Simulation summary

formula, space group, theory, result
Na4S8U3, R-3m, r2SCAN+rVV10, effective density of valence states at 300 K 1.1e+21 per cm³; distance to the next valence band of its spin 0.00 eV; distance to the valence top of the other spin 1.72 eV
Nb7B4C4, Immm, r²SCAN, unscreened plasma energy of free electrons 3.81 eV; least unscreened plasma energy over polarisations 1.91 eV; lowest plasmon 23.22 eV; sunlight absorbed by an opaque piece 43 %; daylight through a 10 nm film 17 %; width of hyperbolic range 0.00 eV
Ca6Mg5Zn, Cmmm, r²SCAN, interband ε2 (0.5 eV) 15; interband ε2 (0.75 eV) 5.4; interband ε2 (1 eV) 4.6; interband ε2 (1.25 eV) 11; interband ε2 (1.5 eV) 9.3; interband ε2 (2 eV) 10
CsI6MgV, C2, HSE06, calculated least direct gap 1.96 eV; calculated band gap with spin-orbit coupling 1.60 eV
AtBr3Eu2, P6_3mc, r2SCAN+rVV10 shifted to the HSE06 gap, refractive index at long wavelengths 1.87; electronic permittivity 3.49; refractive index at 589 nm 1.93; birefringence at long wavelengths 0.077; birefringence at 589 nm 0.105; Abbe number 16
AsHfRh5, P4/mmm, r²SCAN, quadrupole coupling size (As) 38.2 MHz; highest NQR line (As) 19.1 MHz
ZrAuZn4, P6/mmm, r²SCAN, interband ε2 (0.5 eV) 38; interband ε2 (0.75 eV) 33; interband ε2 (1 eV) 28; interband ε2 (1.25 eV) 24; interband ε2 (1.5 eV) 19; interband ε2 (2 eV) 16
Ag3Ba2In5, P-4m2, r²SCAN, unscreened plasma energy of free electrons 4.24 eV; least unscreened plasma energy over polarisations 2.57 eV; lowest plasmon 9.68 eV; plasmonic quality −ε1/ε2 at 633 nm 0.31; sunlight absorbed by an opaque piece 36 %; daylight through a 10 nm film 26 %